Mg₁₁NiO₁₂ in P4/mmm, temperature: 300, grain: 20, mass of: Ni, mass: 24.3; Boltzmann equation in r2SCAN+U, with Ni's mass set to 24.3 (remark: without scattering by spins); average lattice thermal conductivity at 300 K (BTE, r2SCAN+U) with the atomic mass of one element changed 46.33 W/mK; lattice thermal conductivity along the most conductive direction at 300 K from the Boltzmann transport equation (r2SCAN+U, atomic mass of one element changed) 48.61 W/mK; lowest directional κL at 300 K (r2SCAN+U, phonon BTE, one element's mass altered) 45.19 W/mK; lattice thermal conductivity anisotropy ratio κ_max/κ_min at 300 K (BTE, r2SCAN+U, one element's mass changed) 1.08; isotopically pure κ_lat at 300 K (orientational average, phonon BTE, r²SCAN+U, mass substitution on one element) 51.27 W/mK; a-axis lattice thermal conductivity at 300 K (BTE, r2SCAN+U, atomic mass of one element modified) 45.19 W/mK
CaCu₂O₄ in I4₁/a, temperature: 300, grain: 50, mass of: Ca, mass: 200.0; Boltzmann equation in r2SCAN+U, with Ca's mass set to 200; average lattice thermal conductivity at 300 K (BTE, r2SCAN+U) with the atomic mass of one element changed 10.74 W/mK; lattice thermal conductivity along the most conductive direction at 300 K from the Boltzmann transport equation (r2SCAN+U, atomic mass of one element changed) 12.18 W/mK; lowest directional κL at 300 K (r2SCAN+U, phonon BTE, one element's mass altered) 10.01 W/mK; lattice thermal conductivity anisotropy ratio κ_max/κ_min at 300 K (BTE, r2SCAN+U, one element's mass changed) 1.22; isotopically pure κ_lat at 300 K (orientational average, phonon BTE, r²SCAN+U, mass substitution on one element) 10.94 W/mK; mean relative phonon linewidth at 300 K (BTE, r2SCAN+U, one element's mass changed) 1.14 %
NaAgCu2O4 in C2/m, temperature: 300, mass of: Ag, mass: 23.0; Boltzmann equation in r2SCAN+U, with Ag's mass set to 23; average lattice thermal conductivity at 300 K (BTE, r2SCAN+U) with the atomic mass of one element changed 12.71 W/mK; lattice thermal conductivity along the most conductive direction at 300 K from the Boltzmann transport equation (r2SCAN+U, atomic mass of one element changed) 31.91 W/mK; lowest directional κL at 300 K (r2SCAN+U, phonon BTE, one element's mass altered) 2.49 W/mK; lattice thermal conductivity anisotropy ratio κ_max/κ_min at 300 K (BTE, r2SCAN+U, one element's mass changed) 12.80; isotopically pure κ_lat at 300 K (orientational average, phonon BTE, r²SCAN+U, mass substitution on one element) 12.80 W/mK; mean relative phonon linewidth at 300 K (BTE, r2SCAN+U, one element's mass changed) 2.11 %
BaCu2O4 in Fmmm, temperature: 300, mass of: Ba, mass: 40.0; Boltzmann equation in r2SCAN+U, with Ba's mass set to 40; average lattice thermal conductivity at 300 K (BTE, r2SCAN+U) with the atomic mass of one element changed 13.72 W/mK; lattice thermal conductivity along the most conductive direction at 300 K from the Boltzmann transport equation (r2SCAN+U, atomic mass of one element changed) 30.76 W/mK; lowest directional κL at 300 K (r2SCAN+U, phonon BTE, one element's mass altered) 4.15 W/mK; lattice thermal conductivity anisotropy ratio κ_max/κ_min at 300 K (BTE, r2SCAN+U, one element's mass changed) 7.41; isotopically pure κ_lat at 300 K (orientational average, phonon BTE, r²SCAN+U, mass substitution on one element) 13.88 W/mK; mean relative phonon linewidth at 300 K (BTE, r2SCAN+U, one element's mass changed) 1.41 %